DFT results

compound	space group	functional	result
9R perovskite BaSiO<sub>3</sub>	-	HSE03	calculated band gap 5.1 eV
Mo3CoPt2Ni2	Pmmm	PET-OMat-S (machine-learned potential)	ΔE<sub>f</sub> -0.1 eV per atom
Ag<sub>7</sub>Cu	No. 12	SevenNet-0 (machine-learned potential)	min. optical phonon freq. at Γ (imag. as negative) 45.80 cm⁻¹
GeCN2	P63/mmc	HSE06 hybrid DFT	calculated min. direct gap 1.932 eV